Calculations on the reaction MoO2Cl2* → MoOCl2* + O* on Mo(110) precovered with 10.7 Si per nm² (1.12 nm² cell) with harmonic transition-state theory on optB88-vdW//rev-vdW-DF2 (remark: the same calculation in rev-vdW-DF2 missed its lab check on clean surfaces' barriers; the barrier may be too high, as the path starts above the reactants' lowest state; the saddle has no imaginary mode on a rigid slab; the surface itself rearranges; may be too fast, as any rise to the separated fragments isn't counted) yield a log10 of the reaction probability per incident gas molecule at 300 °C of 0.0.